compound	space group	method	remark	mh* (harmonic average over directions) [m_e]
TlAlPAs	R3m	MS2	-	0.112
KNaTl2Cl4	P2/m	r2SCAN	-	1.104
yttrium gallium selenide YGaSe₃	P3m1	LDA	doubtful: the gap is so narrow that the bands may be inverted	0.419
Sr₂ZnO₂ClBr	I4mm	PBEsol+U	-	0.803